DFT (PBEsol) gives monoclinic Sc$_6$PAs$_5$ (C2/m) a density of states within about 0.4 eV of the Fermi level of 0.153 states/eV per atom, a shear modulus (Hill average) of 58.22 GPa, a Young's modulus (Hill average) of 144.9 GPa, a Poisson's ratio (Hill average) of 0.244, a longitudinal speed of sound in a polycrystal of 5.994 km/s and a transverse speed of sound in a polycrystal of 3.486 km/s.
DFT (PBEsol) gives Ti3SnC (Cmcm) a density of states within about 0.4 eV of the Fermi level of 0.671 states/eV per atom.
r2SCAN meta-GGA gives tungsten at the hafnium position in monoclinic HfNbNiGe$_2$ (C2/m) (1 in every 6 substituted) (remark: doubtful: the average over energy may be far from the value at the Fermi level itself, and can even change the other way) a density of states within about 0.4 eV of the Fermi level of 0.460 states/eV per atom.
r2SCAN meta-GGA predicts that a neutral titanium-on-molybdenum antisite (next to 1 Se and 5 Te) in triclinic TiMo$_3$Se$_3$Te$_5$ (P1) (24-atom simulation cell) has a density of states within about 0.4 eV of the Fermi level of 0.585 states/eV per atom.
HSE06 hybrid DFT predicts that tetragonal VCrPd$_6$ (P4/mmm) has a density of states within about 0.4 eV of the Fermi level of 0.518 states/eV per atom, a spin polarisation near the Fermi level of 24.70 % and a largest spin moment on one atom of 3.659 μB.
DFT (PBEsol) gives oxygen at the nitrogen position in cubic Mn$_8$N (Fm-3m) (1 in every 4 substituted) (remark: doubtful) a density of states within about 0.4 eV of the Fermi level of 1.004 states/eV per atom, a spin polarisation near the Fermi level of -16.69 %, a net spin moment of the cell of 0.325 μB and a largest spin moment on one atom of 2.072 μB.
r2SCAN meta-GGA predicts that D022 VPd$_3$ has a density of states within about 0.4 eV of the Fermi level of 0.905 states/eV per atom, a spin polarisation near the Fermi level of 36.58 % and a largest spin moment on one atom of 1.472 μB.
HLE17 gives neutral nitrogen in an interstitial position in trigonal YZrIr (P31m) (27-atom simulation cell) a density of states within about 0.4 eV of the Fermi level of 0.938 states/eV per atom.
rVV10 predicts that tantalum at the niobium position in cubic NbRuCo$_4$ (F-43m) (1 in every 4 substituted) has a density of states within about 0.4 eV of the Fermi level of 1.379 states/eV per atom, a spin polarisation near the Fermi level of -36.68 %, a net spin moment of the cell of 22.38 μB and a largest spin moment on one atom of 1.301 μB.
HSE06 hybrid DFT gives a neutral zinc vacancy defect (site 2 of 2) in tetragonal MgTiRh$_4$Zn$_2$ (P4/mmm) (32-atom simulation cell) a density of states within about 0.4 eV of the Fermi level of 0.355 states/eV per atom.
LAK predicts that Pb substituting for Ti (site 2 of 3) in HfTi3C3N (R3m) (8.33% Pb) has a density of states within about 0.4 eV of the Fermi level of 0.217 states/eV per atom.
rVV10 predicts that aluminum at the selenium position (site 2 of 3) in monoclinic hafnium triselenide (HfSe$_3$) (P2$_1$/m) (1 in every 24 substituted) has a density of states within about 0.4 eV of the Fermi level of 0.188 states/eV per atom.